First-principles data

LuTiTaO6 in P21/c | PBE0 | computed minimum direct band gap 6.04 eV | density ρ 8.01 g/cm3 | formation energy with respect to competing phases 2 meV per atom
CuRuO4 in Pnc2 | r2SCAN | density ρ 6.34 g/cm3 | formation energy with respect to competing phases 35 meV per atom | atomization energy per atom 4.44 eV/atom | density of states at the Fermi level 0.19 per eV per atom
BaAg2SnS4 in I222 | strained cells' levels (r2SCAN, without spin-orbit coupling) | deformation potential Ξ of the conduction band 2.0 eV
Tb4IrAg in F-43m, gap: HSE06, wavelength: 193, period: 40, width: 12, height: 150 | Meep, on r2SCAN | wire grid polarizer contrast ratio at 193 nm 24.7 dB | WGP transmittance at 193 nm 44 %
Ti3AlH3 in Pm-3n | r2SCAN | mean atomic volume 10.6 Å^3/atom
Li4Ni(AsO4)2 in P21/c | r2SCAN+U | density ρ 3.47 g/cm3 | formation energy with respect to competing phases 44 meV per atom
fluorite cadmium fluoride in Fm-3m | rev-vdW-DF2 | density ρ 6.26 g/cm3 | formation energy with respect to competing phases -777 meV per atom; vs experiment: density 6.382 g/cm³ (293 K)
alpha-magnesium sulfate | r2SCAN+U+rVV10 | modulus of elasticity in shear 58 GPa | Young's modulus of elasticity 141 GPa
HfZr2Se6 in P-3m1 | r2SCAN | optical dielectric constant calculated with r2SCAN 10.28
Hf2TiO6 in Pbcn | r2SCAN | pressure derivative of the average refractive index (dn/dP) 0.32 10⁻³ per GPa | highest photoelastic stress coefficient 10.4 per TPa | maximum acousto-optic figure of merit M2 for longitudinal waves 1.77 10⁻¹⁵ s³/kg | maximum Brillouin figure of merit n⁷p²/(ρv) 46.1 10⁻⁹ m² s/kg
MnPtAl(10-13) surface in P63/mmc | r2SCAN | workfunction 4.30 eV
NaLi6Cu6 in Immm | r2SCAN+rVV10 | density ρ 3.95 g/cm3 | formation energy with respect to competing phases 42 meV per atom | atomization energy per atom 2.71 eV/atom | density of states at the Fermi level 0.30 per eV per atom